Compound, Symmetry, System, Functional, Remark, A_iso(¹⁷⁷Hf) [MHz], Dipolar ¹⁷⁷Hf hyperfine coupling constant T (A∥ = a_iso + 2T) [MHz]
monoclinic HfO2, P21/c, "Sn-for-Hf substitution paired with a Sn-for-Hf substitution, charge -1, spin 1/2, about C1 symmetry, nucleus: Hf with 7 O at 2.06 to 2.24 Å, 4.0 Å from the atom with the most spin", DFT-HSE06, this charge is never the stable one; the isotropic part lacks core polarization, 9.07, 0.90
ordered Hf0.5Zr0.5O2, Pc, "O vacancy paired with a Sc-for-Hf substitution, polar orthorhombic phase, Hf and Zr in alternate (001) planes, charge +2, spin 1/2, on the O site with 2 Hf and 1 Zr at a mean 2.11 Å, about C1 symmetry, nucleus: Hf with 7 O at 2.06 to 2.26 Å, 3.16 Å from the atom with the most spin", PBEsol on HSE06 geometries, the isotropic part lacks core polarization, -2.08, 0.50